{"compound": "Fe2RhCo", "space_group": "P4/mmm", "system": "+2.25% [100]/[001] shear strain", "method": "PBE", "density of states within about 0.2 eV of the Fermi energy [states/eV per atom]": 0.805, "average Fermi velocity [10⁵ m/s]": 2.940, "spin polarisation in the vicinity of the Fermi level [%]": -65.81, "largest atomic spin magnetic moment [Bohr magnetons]": 2.952}
{"compound": "RbAuTe2", "space_group": "P63/mmc", "system": "with the lattice vectors of RbYTe2", "method": "PBEsol", "density of states within about 0.2 eV of the Fermi energy [states/eV per atom]": 1.186}
{"compound": "TiNbSi2", "space_group": "Pmmm", "method": "PBE", "density of states within about 0.2 eV of the Fermi energy [states/eV per atom]": 0.579, "average Fermi velocity [10⁵ m/s]": 4.839}
{"compound": "MnFeNi", "space_group": "I4mm", "method": "r2SCAN", "remark": "not the ground state", "density of states within about 0.2 eV of the Fermi energy [states/eV per atom]": 0.556, "average Fermi velocity [10⁵ m/s]": 4.487, "spin polarisation in the vicinity of the Fermi level [%]": -32.06, "largest atomic spin magnetic moment [Bohr magnetons]": 3.250}
{"compound": "BaCaNI", "space_group": "Pmm2", "system": "at p = 2 GPa", "method": "PBEsol", "density of states within about 0.2 eV of the Fermi energy [states/eV per atom]": 0.101}
{"compound": "FeCoNi2", "space_group": "Fm-3m", "method": "r2SCAN", "density of states within about 0.2 eV of the Fermi energy [states/eV per atom]": 0.836, "average Fermi velocity [10⁵ m/s]": 3.950, "spin polarisation in the vicinity of the Fermi level [%]": -68.54, "largest atomic spin magnetic moment [Bohr magnetons]": 3.018}
{"compound": "bcc Ag", "method": "PBE", "density of states within about 0.2 eV of the Fermi energy [states/eV per atom]": 0.287, "average Fermi velocity [10⁵ m/s]": 13.73, "elastic stiffness constant C11 [GPa]": 82.77, "elastic stiffness constant C12 [GPa]": 91.40, "elastic stiffness constant C44 [GPa]": 53.57}
{"compound": "TiMoRu3Co3", "space_group": "P4mm", "method": "vdW-DF2", "density of states within about 0.2 eV of the Fermi energy [states/eV per atom]": 1.326}
{"compound": "V4CrN5", "space_group": "I4/m", "system": "with the lattice vectors of Ti4CrN5", "method": "LAK", "density of states within about 0.2 eV of the Fermi energy [states/eV per atom]": 0.624, "spin polarisation in the vicinity of the Fermi level [%]": 59.38, "largest atomic spin magnetic moment [Bohr magnetons]": 2.838}
{"compound": "Cr4ZnGeC2", "space_group": "P-6m2", "method": "PBE", "density of states within about 0.2 eV of the Fermi energy [states/eV per atom]": 0.818}
{"compound": "Si3C2Ge", "space_group": "Imm2", "system": "-1.5% biaxial strain in the (001) plane", "method": "r2SCAN", "density of states within about 0.2 eV of the Fermi energy [states/eV per atom]": 0.123}
{"compound": "ZrPt3Si3Ge", "space_group": "Pm", "system": "+2% biaxial strain in the (001) plane", "method": "PBEsol", "density of states within about 0.2 eV of the Fermi energy [states/eV per atom]": 0.392, "E(ε) − E(0) [meV atom⁻¹]": 7.024, "⟨σ∥⟩ (tension positive) [GPa]": 3.616}